According to r2SCAN, the (100) surface plane of PdSrP [I41md] (8.4 Å thick film) has a density of states within about 0.2 eV of the Fermi level of 0.623 states/eV per atom. According to r2SCAN, SnAu2In2 [P-3m1] has a density of states within about 0.2 eV of the Fermi level of 0.359 states/eV per atom. According to PBEsol, a thin (110)-oriented layer of InCu2Mg (roughly 11 angstroms thick) has a density of states within about 0.2 eV of the Fermi level of 0.296 states/eV per atom. According to HSE06, the (010) surface of Ti2Nb2CN3 [C2/m] (7.6 Å film) has a density of states within about 0.2 eV of the Fermi level of 0.244 states/eV per atom. At the HSE06 level, the (10-10) surface plane of Sn2Hf6Ge [P-62m] (6.5 Å thick film) shows a density of states within about 0.2 eV of the Fermi level of 0.817 states/eV per atom. At the BEEF-vdW level, the (110) surface of TaPt [P4/mmm] (9.9 Å film) shows a density of states within about 0.2 eV of the Fermi level of 0.823 states/eV per atom. At the r2SCAN level, La5NS4 [I4/mmm] shows a density of states within about 0.2 eV of the Fermi level of 0.445 states/eV per atom. At the BLYP level, the (100) surface plane of Al2Ca3Si2 [Immm] (10.2 Å thick film) shows a density of states within about 0.2 eV of the Fermi level of 0.764 states/eV per atom. At the LDA level, a thin (110)-oriented layer of ScY2Mg (roughly 7 angstroms thick) shows a density of states within about 0.2 eV of the Fermi level of 1.927 states/eV per atom. According to PBEsol, Ga2Rh2Y [P4/nmm] has a density of states within about 0.2 eV of the Fermi level of 0.512 states/eV per atom. According to r2SCAN, a (110) film of ScPd (about 9 Å thick, with Hf for the outermost Sc) has a density of states within about 0.2 eV of the Fermi level of 0.852 states/eV per atom. According to r2SCAN, the (101) surface of PtAu4 [I4/m] (3.4 Å film) (remark: doubtful) has a density of states within about 0.2 eV of the Fermi level of 0.388 states/eV per atom. According to vdW-DF3-opt1, Ga2InN2As [P3m1] has a density of states within about 0.2 eV of the Fermi level of 0.089 states/eV per atom. According to r2SCAN, Ag7Cu3 [P4/mmm] has a density of states within about 0.2 eV of the Fermi level of 0.264 states/eV per atom. According to r2SCAN, the (0001) surface of Cr3C2 [R-3c] (9.1 Å film) has a density of states within about 0.2 eV of the Fermi level of 0.687 states/eV per atom. According to HSE06, Sn2GaLa6 [P-62m] has a density of states within about 0.2 eV of the Fermi level of 0.835 states/eV per atom. At the r2SCAN+D3(BJ) level, a 2D form of LuHCl [R-3m] (1 monolayer) shows a density of states within about 0.2 eV of the Fermi level of 0.130 states/eV per atom. According to r2SCAN, the (10-11) surface plane of Co2Fe5 [R-3m] (10.1 Å thick film) has a density of states within about 0.2 eV of the Fermi level of 0.540 states/eV per atom, a spin polarisation near the Fermi level of -45.06 % and a largest spin moment on one atom of 3.092 μB. According to HSE06, the (001) surface of Ti2Pt3 [Cmcm] (6.9 Å film) has a density of states within about 0.2 eV of the Fermi level of 0.452 states/eV per atom. At the HSE06 level, the (100) surface of AuAl [Pnma] (12.4 Å film) (remark: doubtful) shows a density of states within about 0.2 eV of the Fermi level of 0.299 states/eV per atom. At the PBEsol level, AuRhNb [I4mm] shows a density of states within about 0.2 eV of the Fermi level of 0.649 states/eV per atom and a mean Fermi velocity of 3.447 10⁵ m/s. At the HSE06 level, the (110) surface plane of Sc4Y5Mg [P4/mmm] (9.7 Å thick film) shows a density of states within about 0.2 eV of the Fermi level of 1.534 states/eV per atom. At the PBEsol level, the (100) surface plane of Zn2Rh2Mg [P4/mbm] (6.9 Å thick film) shows a density of states within about 0.2 eV of the Fermi level of 0.539 states/eV per atom. At the PBEsol level, the (100) surface plane of NbTa2Si2 [P4/mbm] (10.0 Å thick film) shows a density of states within about 0.2 eV of the Fermi level of 0.634 states/eV per atom.